Computed values

Crystal & Symmetry & System & Theory & Remark & Result \\
\hline
InGaAsBi & R3m & - & PBE & - & lowest q = 0 optical phonon frequency ν$_{opt}$ (minus sign if imaginary) 34.79 cm-1 \\
(11$\bar{2}$0)-oriented Li$_{4}$AgCuSb$_{2}$ surface & R3m & 11.5 Å film & PBE0+D3(BJ)-ATM & - & calculated direct band gap 1.253 eV \\
ordered In$_{0.6}$Al$_{0.4}$As & Imm2 & - & SevenNet-0 (machine-learned potential) & - & E$_{form}$ -0.33 eV atom⁻¹ \\
r-BN & R3m & sheet, 2 layers & rVV10 & doubtful & IP 5.76 eV \\
tetragonal Fe2B & I4/mcm & Co substituting for Fe, 1 in 16 & r2SCAN & - & unit-cell parameter a 5.088 angstrom; unit-cell parameter c 4.220 angstrom; average distance from the dopant site to its 15 nearest neighbors 2.496 angstrom; per-atom volume change ΔV/V$_{0}$ -0.485 % \\
BaNiS2 & P4/nmm & (100) surface, 4.3 Å film & PBEsol & - & surface energy 0.68 J/m2 \\
(10$\bar{1}$0)-oriented HfTi$_{2}$C$_{3}$ surface & P$\bar{3}$m1 & 8.2 Å film & revPBE & - & D(E) averaged from about 0.2 eV below to about 0.2 eV above E$_{F}$ 0.603 states/eV per atom \\
AuGaO3 & Cc & (010) surface, 18.8 Å film & PBE+D3(BJ) & - & CBM depth below vacuum 5.00 eV \\